Formula & Symmetry & Case & Theory & Remark & Result \\
\hline
gas-phase negative ion formation via e⁻ + SnH3Cl → SnH3⁻ + Cl & - & - & ωB97M-V//ωB97X-D3(BJ) & not checked against measurements & 0 K thermochemical threshold energy 2.10 eV \\
self-trapped-hole peroxide state (q = +2) in amorphous Ga2O3 & - & - & HSE06 (relaxed in HSE06) & a learned potential made the glass; not checked against measurements, and a related check on crystals missed & standard deviation over sites at the top of the valence band of the effective correlation energy U 0.39 eV \\
cubic Cu (copper) & #225 & carbon interstitial defect & RPBE + defect scattering theory & - & residual resistivity per atomic percent in the dilute limit 8.38 μΩ cm per at.% \\
the reaction CCN* → CN* + C* on Si-terminated IrSi(011) (axes b < a < c) & - & - & rev-vdW-DF2 & this method missed its lab check & energy barrier for the surface reaction from the adsorbed initial state 1.61 eV \\
fcc Cu(111) / ~10 Å melt-quenched W2N / fcc Cu(111) junction & - & mean of 3 small samples, listed from the bottom up, close-packed rows parallel, the two leads twinned & r²SCAN + Landauer transport & this method missed its lab check on sharp joins of pure metals; a learned potential made the glass & areal resistance 2.51 fΩ m² \\
wurtzite AlN with Sc on 16.7% of the cation sites & - & (0001) film at -1% biaxial strain, one quasi-random Al40Sc8N48 cell & GGA-PBEsol & the same calculation in r2SCAN+rVV10 missed its lab check & ε∞,⊥ 4.97; optical dielectric constant along the c-axis 5.23 \\
m-phase HfO2(001) contacted on both sides by TaC(001) & - & O atom (bonded to 2 Hf at 2.03 to 2.04 Å and 1 Ta at 2.14 Å; 2.1 Å into the monoclinic HfO2(001) from the electrode's outer plane) in a stack & r²SCAN & one small model of the interface & q_Bader(O) in the ground state -1.34 e; electron accumulation on the atom upon its core ionization, counted over bands within approx. 1 eV of the Fermi level -0.01 \\
CH3C(C)CH3 on W(110) & - & - & RPBE//rev-vdW-DF2 & the same calculation in rev-vdW-DF2 missed its lab check & E_form using CH4 gas and H2 gas as references 3.36 eV \\